Calculated properties

VSnO4 (Cmmm, No. 65) by AM05 -> density of states within about 0.2 eV of the Fermi energy 0.386 states/eV per atom, spin polarization near the Fermi level 99.77 %, largest on-site spin moment 0.997 Bohr magnetons
CoNi2Cu2 (R3m, No. 160) by PBEsol -> ΔEf 0.04 eV atom⁻¹
LaMnCo (Imma), +3% biaxial strain in the (001) plane by PBE -> length of lattice vector a 5.562 angstrom, lattice parameter b 5.596 angstrom, unit-cell edge length c 6.858 angstrom, density 7.865 g cm⁻³, mean nearest-neighbour distance 2.687 angstrom, d_min(La–first shell) 2.834 angstrom
scheelite-type NaO4I, under 12 GPa by PBE -> length of lattice vector a 5.072 angstrom, unit-cell edge length c 11.07 angstrom, density 4.989 g cm⁻³, mean nearest-neighbour distance 1.879 angstrom, d_min(I–first shell) 1.791 angstrom, longest I–neighbour distance in the first coordination sphere 1.791 angstrom; vs expt.: NaO4I (H0_4, tetragonal, I41/a) at ambient pressure: density = 4.174 g/cm³; NaO4I (scheelite type, I41/a) at ambient pressure: a = 5.337, c = 11.947 Å (single crystal, X-ray diffraction)
ScV2N2Br (P-6m2, No. 187) by PBEsol -> C33 415.8 GPa, C44 31.11 GPa, ν_VRH 0.313, aggregate compressional wave velocity VP 6.783 km/s, aggregate shear-wave velocity VS 3.537 km/s, ΘD (elastic) 506.2 K
AlIn2GaAs2Bi2 (Pmm2) by LDA -> frequency of the lowest Γ-point optical mode (negative values denote imaginary frequencies) 30.57 cm^-1
SrAl2TiO6 (R32, No. 155) by rev-vdW-DF2+U -> electron band mass 1.23 mₑ
HfZr3Ti2N6 (Cm, No. 8) by PBEsol -> bulk modulus B0 270 GPa
InBi2FeO6 (R3, No. 146) by PBE -> electron band mass 2.11 mₑ
Li3Ag (Fm-3m, No. 225) by PBE -> V/N 16.9 Å³ per atom
AuIn (P4/mmm), +3% uniaxial strain along [001] by PBEsol -> density of states within about 0.2 eV of the Fermi energy 0.290 states/eV per atom, E_strained − E_unstrained 6.391 meV atom⁻¹, longitudinal stress in uniaxial tension (+) or compression (−) 2.988 GPa
Cu3In2GaSe6 (P-4m2, No. 115), (001) plane strained biaxially by -0.5% by PBEsol -> E_strained − E_unstrained 0.284 meV atom⁻¹, half-trace of the in-plane stress tensor (compression negative) -0.348 GPa
Cd2Sn2S3Te (Pmmm), at 4 GPa by MS2 -> density of states within about 0.2 eV of the Fermi energy 0.191 states/eV per atom
Si5Ge3Sn2 (R3m, No. 160), -1.2% uniaxial strain parallel to [0001] by PBEsol -> V/N 23.3 Å³ per atom
Fe2Mn (I4/mmm) by LAK (remark: doubtful: it relaxed to a cell whose proportions differ from the given one's by over 8%) -> V/N 13.9 Å³ per atom
Fe5Co4Pd (P4/mmm, No. 123), (001) plane strained biaxially by -0.5% by PBEsol -> density of states within about 0.2 eV of the Fermi energy 0.749 states/eV per atom, spin polarization near the Fermi level -63.74 %, largest on-site spin moment 2.835 Bohr magnetons, E_strained − E_unstrained 0.445 meV atom⁻¹, half-trace of the in-plane stress tensor (compression negative) -1.074 GPa